## GaAl₄BP₆ (Cm, no. 8)
HSE06 results
mean electron effective mass: 0.36 m_e

## sodium thallium indium bromide Na₂TlInBr₄ (Imma, no. 74)
LDA results
mean electron effective mass: 0.50 m_e

## RbKSrCr₂O₈ (R3m, no. 160), (0001) plane strained biaxially by +4.5%, remaining dimensions unchanged
HLE16 results
remark: doubtful
mean electron effective mass: 5.77 m_e

## C13H10N4O5 (C2), at 1 GPa
HSE06+D3(BJ) results
remark: doubtful
mean electron effective mass: 2.93 m_e

## cesium sodium vanadium selenide CsNa₂VSe₄ (I4̄2m, no. 121)
HSE06 results
mean electron effective mass: 1.04 m_e

## NaCl-type caesium fluoride
PBEsol results
mean electron effective mass: 0.40 m_e

## CuAgN₂C₂O₂ (P1̄, no. 2), ordered, space group P1̄, 100% unlike pairs
LDA results
mean electron effective mass: 1.49 m_e

## Al4InP2Sb3 (Imm2), -0.75% uniaxial strain along [001]
WC results
mean electron effective mass: 0.38 m_e

## RhC₆N₆H₃ (P3̄1m, no. 162), (0001) plane strained biaxially by +2.4%, remaining dimensions unchanged
r²SCAN results
remark: doubtful: the result may have an error that comes from the set-up or the analysis
mean electron effective mass: 2.01 m_e

## α-cristobalite silicon(IV) oxide (P4₁2₁2, no. 92)
mBEEF results
mean electron effective mass: 0.56 m_e
observed: SiO2 (amorphous): electron mass 0.5 m_e (film, tunnelling effective mass, thermally grown thin oxide, Fowler-Nordheim tunnelling)

## lead bismuth oxide PbBi₂O₆ (P3̄1m, no. 162)
r²SCAN results
mean electron effective mass: 0.39 m_e

## Be3HgS4 (P-43m), on the lattice of Be3HgSe4
PBEsol results
mean electron effective mass: 0.19 m_e

## C₄H₅NO₃ (P2₁2₁2₁, no. 19), at p = 3 GPa
MS1 results
remark: doubtful
mean electron effective mass: 5.94 m_e

## rubidium osmium fluoride RbOsF₆ (R3̄m, no. 166)
MS-B86bl results
remark: doubtful
mean electron effective mass: 8.97 m_e

## Al₂SSe₂ (I4₁md, no. 109), [110] axis strained uniaxially by -1.2%
MGGAC results
mean electron effective mass: 0.43 m_e

## ScHSSe (Cmc2₁, no. 36), +1% biaxial strain parallel to (010)
HSE06+D3(BJ) results
mean electron effective mass: 0.89 m_e